Simulation summary

Ru(0001) (clean surface), reaction [C6H17N2Si]* + Ta(NMe2)5 → NMe2* + [C6H17N2Si]Ta(NMe2)4* (Ta(NMe2)5 = pentakis(dimethylamido)tantalum) at a full inhibitor layer of bis(dimethylamino)dimethylsilane (bound by SiMe2(NMe2)2 → SiC6H17N2* + ½ H2; 1.9 per nm²), cell footprint 1.57 nm²; optB88-vdW//r²SCAN+rVV10 (remark: not checked against measurements; from a constrained structure, not a true saddle); transition-state energy relative to the separated reactants 2.50 eV; energy barrier with respect to the adsorbed state 3.42 eV
neutral Si–Ge bond hydrolysis in Si(GeH3)2(OH)–GeH3 (SiGe cluster model) in water, in neat water with 3 additional explicit waters, associative route; LC-ωPBE-D3(BJ)/SMD//B3LYP-D4 (remark: this method missed its lab check; in ωB97M-V/SMD it lies below a neighboring minimum, so is no barrier from that side); G(TS1) − G(separated reactants) for Si–O bond formation with H transfer at 25 °C 87.6 kJ mol⁻¹; free energy of the H-transfer transition state TS4 relative to the isolated reactants at 25 °C 77.6 kJ mol⁻¹
H2O* dissociation to OH* + H* on Si-terminated RhSi(011), a MnP-type structure indexed with b < a < c; RPBE//rev-vdW-DF2 (remark: not checked against measurements); ΔE_rxn (species adsorbed separately) -0.91 eV
InMe3 adsorbed on Ir(111), with a quarter layer of O in fcc hollows (2×2), molecularly adsorbed at 0.98 per nm²; rev-vdW-DF2 (remark: at best metastable, as a reacted form is lower in r2SCAN+rVV10); closest bonding distance of adsorbate In to surface Ir 3.17 Å